Simulation summary

crystal; case; method; remark; result
gas-phase reaction Bi(NHtBu)3 → Bi(NHtBu)2 + NHtBu; -; a collision-limit estimate on ωB97M-V//PBE0-D3(BJ); not checked against measurements; "log10 of the upper-bound first-order rate constant (s⁻¹) in the high-pressure limit at 200 °C -3.4; log10 of the upper-bound first-order rate constant (s⁻¹) in the high-pressure limit at 300 °C 0.9; log10 of the upper-bound first-order rate constant (s⁻¹) in the high-pressure limit at 400 °C 3.9"
non-crystalline In–Ga–Zn oxide with [In]:[Ga]:[Zn] = 1:3:2; "O atom (neighbours Ga at 1.83 Å (which has 4 O), Ga at 1.87 Å (4 O), Zn at 1.95 Å (3 O); 3.08 Å from the defect) at interstitial H (charge -1; as H on metal; nearest metals Zn at 1.7 Å, Zn at 1.7 Å, Ga at 2.8 Å, Ga at 3.0 Å and Ga at 3.4 Å)"; DFT-r2SCAN; "not checked against measurements; a learned potential made the glass; usually not the lowest form at this charge; without the cell's charged background, about 0.2 eV higher per unit of positive charge; with the core hole its sign may differ"; "initial-state O 1s core-level binding energy shift relative to the O average in the defect-free film 0.21 eV; initial-state O 1s core-level shift (CLS) from the same atom's binding energy in the pristine structure -0.42 eV"
clean (110)-oriented RuAl surface; "surface Ru atom (bonded to 6 Al and 4 Ru, and to Cl of the adsorbate; level with the adsorbate-free surface's top heavy atom; one of 2 alike) beside reacted SiMe2Cl2 (split into C2H6Si (on Ru) and 2 × Cl (on Al and Ru)), surface coverage 1.00 nm⁻²"; RPBE ΔSCF on r2SCAN+rVV10 geometries; "its lab check passed, but had no case like this; other products may be lower"; Ru 3d5/2 chemical shift referenced to the substrate's own Ru 3d5/2 line -0.09 eV
one H substituting for O in amorphous In-Ga-Zn oxide (In:Ga:Zn = 5:1:6); defect charge -1, H bridging Zn and In at 1.54 and 2.03 Å respectively, H to nearest O 2.34 Å; DFT-r2SCAN; "a learned potential made the glass; this method's wavenumbers just missed their lab check"; "highest harmonic wavenumber of H 1904 cm-1; net charge on H by Bader partitioning -0.40 e"